[r2SCAN+rVV10] one Re atom on free-standing monolayer h-BN with a 21.8° tilt boundary of pentagons and heptagons, with B-B bonds, where it lands from above (remark: this method missed its lab check): atom height above the monolayer mid-plane = 2.16 Å
[rev-vdW-DF2] single Ta atom on suspended single-layer 1H-NbS2 with one V_S in the top face, as-landed position, atom supplied from below (remark: the same calculation in r2SCAN+rVV10 missed its lab check): atom height above the monolayer mid-plane = -2.24 Å
[r2SCAN+rVV10] single Ru atom on free-standing monolayer 1H-MoSe2 with a V_MoSe3 vacancy complex (one Mo and three neighbouring Se, cut from the upper face), relaxed adsorption geometry, approach from above (remark: this method missed its lab check): atom height above the monolayer mid-plane = 0.20 Å
[r2SCAN+rVV10] single Cr atom on suspended single-layer 1H-WSe2 with one V_Se in the top face, at the energy maximum along the penetration reaction coordinate: atom height above the monolayer mid-plane = -0.93 Å, q_Bader(Cr) = 0.84 e, site-projected moment of Cr (Hirshfeld scheme) = 2.02 Bohr magnetons, net spin magnetization = 2 Bohr magnetons, closest Cr–Se distance = 2.31 Å, closest Cr–W distance = 2.36 Å
[r2SCAN+rVV10] one C atom on free-standing monolayer h-BN with a single N vacancy, the relaxed defect's two sides differ, and one is called the upper, where it lands from above: height above the sheet's mid-plane = 0.07 Å, q_Bader(C) = -2.13 e, magnetic moment in the PAW sphere of C = 0.31 μB, distance d(C–B) from the guest C to the sheet's closest B = 1.50 Å, maximal single-atom displacement in the host sheet = 0.47 Å, total magnetic moment μ_tot (spin contribution) = 1 Bohr magnetons
[r2SCAN+rVV10] one W atom on free-standing monolayer 1H-WS2 with a vacancy of one W and three of its S neighbours (cut from the upper face), as-landed position, atom supplied from below (remark: this method missed its lab check): atom height above the monolayer mid-plane = -0.15 Å
[r2SCAN+rVV10] one In atom on free-standing monolayer 1H-MoTe2 with O in place of one Te of the upper face, where it lands from above (remark: this method missed its lab check): atom height above the monolayer mid-plane = 3.31 Å
[r2SCAN+rVV10] single Ca atom on free-standing monolayer 1H-MoS2 with a V_MoS3 vacancy complex (one Mo and three neighbouring S, cut from the upper face), as-landed position, atom supplied from below (remark: this method missed its lab check): atom height above the monolayer mid-plane = -2.46 Å